Simulation summary

With r²SCAN+rVV10, we obtain for the reaction B-C + H2 → B-H + H-C of one molecule with one B-C bond in SiBCN glass (H atomic fraction 8%, model stoichiometry Si28B24N54C8H10) (cleavage of one 1.64 Å bond selected for a low-lying TS, attacked B coordinated to 1 N and 2 C, departing C to 2 B and 2 Si at 91°, 117° and 121° relative to the cleaved bond) (remark: the glass is a bond-switching model; this glass's gap and easiest reactions may be those of defects) a ZPE correction to the energy of the unreacted molecule next to the bond (relative to the free gas and bare glass) of 0.04 eV and a ZPE-corrected minus uncorrected reaction energy (both measured from the free gas and the empty glass) of 0.29 eV.

With r²SCAN+rVV10, we obtain for the reaction Si-N + HBr → Si-Br + H-N of one molecule with one Si-N bond in Si36N22C28H54 model of a-SiCN:H at 39 at% H (one representative scissile bond of 1.77 Å making angles of 113° and 119° at N, first shells: 1 N and 3 C around the attacked Si, 3 Si around the leaving N) (remark: the glass is a bond-switching model; the molecule is no longer intact at the start) a ZPE correction to the energy of the unreacted molecule next to the bond (relative to the free gas and bare glass) of 0.15 eV.

Calculations on the reaction Si-O + NH3 → Si-NH2 + H-O of one molecule with one Si-O bond in porous organosilicate glass (SiCOH) with two methyl groups to three Si (modelled as Si27C18O45H54) (at one 1.63 Å bond picked for a low product, with the attacked Si bonded to 3 O and 1 C, and the leaving O to 2 Si at an angle of 138° to the bond) with r²SCAN+rVV10 (remark: the glass is a bond-switching model) yield a ZPE correction to the energy of the unreacted molecule next to the bond (relative to the free gas and bare glass) of 0.04 eV, a transition-state ΔZPE with respect to the free molecule and the bare glass of 0.06 eV and a ZPE-corrected minus uncorrected reaction energy (both measured from the free gas and the empty glass) of 0.07 eV.

With r²SCAN+rVV10, we obtain for the reaction Si-F + HCl → Si-Cl + HF of one molecule with one Si-F bond in fluorinated silicate glass (SiOF) containing 7 at.% F (Si36F8O68 cell) (attack at Si bearing 1 F and 3 O, leaving F attached to 1 Si, at one 1.58 Å bond selected for a low-energy product) (remark: the glass is a bond-switching model) a ZPE correction to the energy of the unreacted molecule next to the bond (relative to the free gas and bare glass) of 0.03 eV, a transition-state ΔZPE with respect to the free molecule and the bare glass of 0.00 eV and a ZPE of products minus ZPE of reactants (free gas and empty glass as reactants, by-product removed to the gas phase) of 0.03 eV.

With r²SCAN+rVV10, we obtain for the reaction Si-N + H2S → Si-SH + H-N of one molecule with one Si-N bond in amorphous silicon nitride with 20 at.% incorporated H (SiN:H, simulated as Si44N62H26) (at one 1.79 Å bond picked for a low transition state, for a low product and as typical, with the attacked Si bonded to 1 H and 3 N, and the leaving N to 1 H and 2 Si at angles of 109° and 136° to the bond) (remark: the glass is a bond-switching model; includes a lasting rearrangement of the glass) a ZPE correction to the energy of the unreacted molecule next to the bond (relative to the free gas and bare glass) of 0.08 eV, a transition-state ΔZPE with respect to the free molecule and the bare glass of 0.02 eV and a ZPE-corrected minus uncorrected reaction energy (both measured from the free gas and the empty glass) of 0.19 eV.